rhombohedral Ni2 Sc1 Sn2 Ti1 [R3m, No. 160], (10-14)-oriented surface, NSP calculation | DFT (r2SCAN) | E_surf: 1.63 J m⁻²
MgCu2 [Fd-3m], (111) surface | DFT (r2SCAN) | E_surf: 1.41 J m⁻²
parkerite (Ni3Bi2S2), (001)-oriented surface, NSP calculation | DFT (r2SCAN) | E_surf: 0.25 J m⁻²
tetragonal Fe1 Pt2 Ti1 [I4/mmm, No. 139], (112)-oriented surface | DFT (r2SCAN) | E_surf: 2.03 J m⁻²
tetragonal Al3 Ba1 Si1 [I4mm, No. 107], (112)-oriented surface | DFT-PBEsol | E_surf: 0.74 J m⁻²
VRh3 [Pm-3m], (221) surface | DFT (r2SCAN) | E_surf: 2.70 J m⁻²
ZrBeSi [P63/mmc], (20-23) surface | DFT-PBEsol | E_surf: 2.37 J m⁻²
cubic Al4 As1 Sb3 [P-43m, No. 215], (100)-oriented surface | r2SCAN+rVV10 | E_surf: 1.02 J m⁻²
tetragonal Ag3 La20 Li1 S32 [I-4, No. 82], (110)-oriented surface | DFT (r2SCAN) | E_surf: 0.61 J m⁻²
orthorhombic Mn5 Ti4 V3 [Amm2, No. 38], (102)-oriented surface | DFT (r2SCAN) | E_surf: 2.46 J m⁻²
tetragonal Pd8 Pu1 [I4/mmm, No. 139], (301)-oriented surface | DFT (r2SCAN) | E_surf: 1.43 J m⁻²
CaPd2Cu3 [P6/mmm], (30-31) surface | DFT (r2SCAN) | E_surf: 1.41 J m⁻²
tetragonal K1 Mo2 O8 Pr1 [I-4, No. 82], (112)-oriented surface | DFT (r2SCAN) | E_surf: 0.52 J m⁻²
tetragonal Al1 Nb1 Pd6 [P4/mmm, No. 123], (111)-oriented surface | DFT (r2SCAN) | E_surf: 1.91 J m⁻²
beta-arsenic telluride, (0001)-oriented surface | r2SCAN+D4 | E_surf: 0.15 J m⁻²
trigonal Ir3 Mg2 Ti1 [P-3m1, No. 164], (10-13)-oriented surface | DFT (r2SCAN) | E_surf: 2.28 J m⁻²
hexagonal Ca1 Sn1 Zn1 [P63/mmc, No. 194], (10-12)-oriented surface | DFT (r2SCAN) | E_surf: 0.74 J m⁻²
triclinic Fe1 Ge1 Si30 [P1, No. 1], (111)-oriented surface, NSP calculation | DFT (r2SCAN) (remark: may be polar) | E_surf: 1.51 J m⁻²
ZrO2 [Pca21], (110) surface | DFT (r2SCAN) | E_surf: 1.63 J m⁻² [experiment: ZrO2 (amorphous): mean surface energy 0.7 J/m² (surface enthalpy, derived from calorimetric data)]
Ba3GaO5 [I4/mcm], (211) surface | DFT (r2SCAN) (remark: perhaps lowered by a distortion) | E_surf: 0.58 J m⁻²
orthorhombic C1 Cr3 Ge1 [Cmcm, No. 63], (130)-oriented surface | DFT (r2SCAN) | E_surf: 1.51 J m⁻²
monoclinic B2 S4 Sr1 [P21/c, No. 14], (120)-oriented surface | DFT (r2SCAN) | E_surf: 0.31 J m⁻²
orthorhombic Ag2 F7 Sc1 Zn1 [Imm2, No. 44], (110)-oriented surface | DFT (r2SCAN) | E_surf: 0.55 J m⁻²
tetragonal Gd1 Ni2 Sn2 [P4/nmm, No. 129], (103)-oriented surface | DFT (r2SCAN) | E_surf: 1.18 J m⁻²